Calculated properties

| Formula | Space group | Method | Reflectivity at 450 nm [%] | Reflectivity at 550 nm [%] | Reflectivity at 633 nm [%] | Reflectivity at 650 nm [%] |
|---|---|---|---|---|---|---|
| PdRuSrAs2 | I-4m2 | DFT-r2SCAN | 35 | 42 | 45 | 46 |